## Cl-atom loss on electron ionization of gaseous HfCl3(NH2) (products: HfCl2(NH2)⁺ + Cl + 2 e⁻)
ωB97M-V//ωB97X-D3(BJ) results
remark: not checked against measurements
reaction threshold energy from thermochemistry at 0 K: 12.37 eV